First-principles data

HSE06 hybrid DFT gives a (11-20) film of KZrTe2 (about 8 Å thick (on the ordered crystal's own axes), with Rb for the outermost K) a calculated energy band gap of 0.00 eV.
HSE06 hybrid DFT gives a Cu₂InAlTe₄(100) slab [I4̄2m] (t_film = 15.2 Å) a calculated energy band gap of 1.27 eV.
r2SCAN meta-GGA gives La2Ni4AsPN2 [Amm2] a calculated energy band gap of 0.00 eV.
GGA-PBEsol predicts that WAu5ZnPd [Fmm2] has a calculated energy band gap of 0.00 eV.
HSE12 predicts that Ag₂HgGeSe₃Te [Cm] has a calculated energy band gap of 0.65 eV.
OFR2 predicts that La3PSe2 [Immm] has a calculated energy band gap of 0.00 eV.
HSE06 hybrid DFT predicts that a (100) film of NbPt (about 9 Å thick, with Ti for the outermost Nb) has a calculated energy band gap of 0.00 eV.
HSE06 hybrid DFT gives the (111) surface of L12 TaRh3 [Pm-3m] (13.3 Å film) a calculated energy band gap of 0.00 eV.